Q: What does HSE06 on r²SCAN geometries give for an O atom (bonded to 2 Ga and 1 Zn; 2.83 Å from the defect) at an O vacancy holding one H (charge -1; as H on metal; the missing O was bonded to 1 In and 3 Ga; nearest metals Ga at 2.0 Å, Ga at 2.2 Å, Ga at 2.5 Å, In at 2.5 Å and In at 2.9 Å) in amorphous InGaZnO4 (remark: such values missed their lab check; a learned potential made the glass; metals trap two of the electrons, and in HSE06 such forms are almost never as stable as charge +1)?
A: The ¹⁷O quadrupolar coupling constant C_Q is 5.33 MHz.

Task: estimate the HSE06 on r²SCAN geometries result for an O atom (bonded to 1 Ga and 3 Zn; 2.90 Å from the defect) at interstitial H (charge -1; as H on metal; nearest metals Ga at 1.6 Å, Ga at 2.2 Å, Ga at 3.0 Å, Zn at 3.1 Å and Zn at 3.3 Å) in amorphous Ga-Zn oxide (Ga:Zn = 1:1) (remark: such values missed their lab check; a learned potential made the glass; usually not the lowest form at this charge).
Answer: ¹⁷O quadrupolar coupling constant C_Q 2.85 MHz